Calculated properties

PbAg3P7 (space group P21/m, #11) | PET-OMat-S (machine-learned potential) | atomic volume 22 Å³ per atom
Pb4SnS2Te3 (space group C2/m), -0.5% biaxial strain in the (001) plane | LDA | atomic volume 29 Å³ per atom
GaIn5N6 (space group Cm, #8) | GFN1-xTB (tight binding) | atomic volume 17 Å³ per atom
AuNiSn2 (space group P3m1) | PET-OMat-S (machine-learned potential) | atomic volume 20 Å³ per atom
Sn5Cu2Ag5 (space group P3m1, #156) | rev-vdW-DF2 | atomic volume 20 Å³ per atom
VSi5C6 (space group P3m1, #156), ferromagnetic (0001) sheets with alternating magnetization | PBEsol | atomic volume 11 Å³ per atom
In5P4As (space group I-4m2, #119) | GFN1-xTB (tight binding) | atomic volume 27 Å³ per atom
NbTiPb2O6 (space group Pmm2, #25) | MACE-MPA-0 (machine-learned potential) | atomic volume 14 Å³ per atom